Within r²SCAN+rVV10, Mg(OH)2 (0001) [P-3m1]/RuO2 (101) [P42/mnm] (remark: this method missed its lab check) is found to have an out-of-plane static εr of the film of 4.20.

SrZrO3 (001) [Pnma]/FeCo (110) [Pm-3m] was studied in r²SCAN+rVV10 (remark: it rests on a soft mode; this method missed its lab check), where its out-of-plane static εr of the film equals 31.9.

Fm-3m CaF2(111) on Im-3m Fe(111) was studied in r²SCAN+rVV10 (remark: this method missed its lab check), where its out-of-plane static εr of the film equals 6.91.

Al2O3 (01-12) [R-3c]/MoO2 (001) [P42/mnm] was studied in r²SCAN+rVV10 (remark: this method missed its lab check), where its out-of-plane static εr of the film equals 9.90.

Within r²SCAN+rVV10, ScAlN2 (010) [Pmc21]/RuAl (110) [Pm-3m] (remark: this method missed its lab check) is found to have an out-of-plane static εr of the film of 9.85.

Within r²SCAN+rVV10, BaZrO3 (100) [Pm-3m]/WSi2 (101) [I4/mmm] (remark: it rests on a soft mode; this method missed its lab check) is found to have an out-of-plane static εr of the film of 48.4.

MgF2 (110) [P42/mnm]/graphene was studied in r²SCAN+rVV10 (remark: this method missed its lab check), where its out-of-plane static εr of the film equals 5.39.

Within r²SCAN+rVV10, GeO2/Ge (001) (remark: not checked against measurements) is found to have an out-of-plane static εr of the film of 4.81.

Within r²SCAN+rVV10, Fm-3m MgO(100) on Fm-3m Pd(100) (remark: this method missed its lab check) is found to have an out-of-plane static εr of the film of 9.80.

Within r²SCAN+rVV10, Pnma LaScO3(001) on Fm-3m Au(110) (remark: this method missed its lab check) is found to have an out-of-plane static εr of the film of 29.8.

Within r²SCAN+rVV10, CaF2 (111) [Fm-3m]/phosphorene (remark: this method missed its lab check) is found to have an out-of-plane static εr of the film of 6.91.

Within r²SCAN+rVV10, BaZrO3 (100) [Pm-3m]/TiC (100) [Fm-3m] (remark: it rests on a soft mode; this method missed its lab check) is found to have an out-of-plane static εr of the film of 49.0.